Ca$_3$Zn (P$\bar{6}$m2) by HSE06 → formation enthalpy 0.00 eV per atom
TiTaMoRu$_3$ (P3m1) by optB86b-vdW → formation enthalpy -0.24 eV per atom
In$_2$Ga$_3$P$_3$Te$_3$ (Pmm2) by AM05 (remark: doubtful: it includes the strain energy of another functional's geometry) → formation enthalpy -0.28 eV per atom
GaSb$_4$P$_2$As$_3$ (I$\bar{4}$m2) by r2SCAN → formation enthalpy 0.20 eV per atom